| compound | symmetry | method | minimum distance from Si to any other atom [Å] |
|---|---|---|---|
| SiO₂ | Cc, no. 9 | PBE | 1.617 |
| SiC | Cm, no. 8 | PBEsol | 1.844 |